Computed values

CdSiO₃ (C2/c, No. 15)
functional: r2SCAN
E_form: -2.34 eV per atom
observed: CdSiO3 (monoclinic, P21/c): formation enthalpy -1189 kJ/mol (298 K)

SrGdCuTe2Se (Cmcm)
functional: r2SCAN+rVV10
average electron effective mass: 0.54 mₑ

K₄LaNb₅O₁₅ (C2/m, No. 12)
functional: HSE06
computed energy band gap: 0.00 eV

SrZn₂Sb₂ (P-3m1, No. 164)
functional: HSE06+SOC
average electron effective mass: 0.13 mₑ